{"formula": "hexagonal Ti3Pd3Si2Ge", "sg": "P-6, no. 174", "xc": "PET-MAD-S 1.6 (machine-learned potential)", "VRH shear modulus G [GPa]": 80.55, "Hill Young's modulus E_H [GPa]": 207.6, "highest Γ-point phonon frequency of the simulation cell [cm⁻¹]": 384.8, "ΔH_mix relative to TiPdGe (P-62m) and TiPdSi (P-62m) [meV/atom]": -7.739, "Poisson's ratio (Hill)": 0.289, "longitudinal wave velocity of the polycrystalline aggregate [km s⁻¹]": 6.098}
{"formula": "rhombohedral CsRbScAgF6", "sg": "R3, no. 146", "xc": "GGA-PBEsol", "VRH shear modulus G [GPa]": 12.15, "Hill Young's modulus E_H [GPa]": 33.66, "highest Γ-point phonon frequency of the simulation cell [cm⁻¹]": 513.4, "Poisson's ratio (Hill)": 0.385, "longitudinal wave velocity of the polycrystalline aggregate [km s⁻¹]": 3.746, "transverse elastic wave velocity in the polycrystal [km s⁻¹]": 1.618}